gas-phase dissociative electron attachment e⁻ + MgCl(SMe) → MgCl⁻ + SMe by B2GP-PLYP-D3(BJ)//ωB97X-D3(BJ) (remark: not checked against measurements) → thermochemical threshold Eth(0 K) 1.63 eV
gas-phase dissociative ionization e⁻ + SeH(OtBu) → SeH⁺ + OtBu + 2 e⁻ by CCSD(T)//ωB97X-D3(BJ) (remark: not checked against measurements) → thermochemical threshold Eth(0 K) 12.02 eV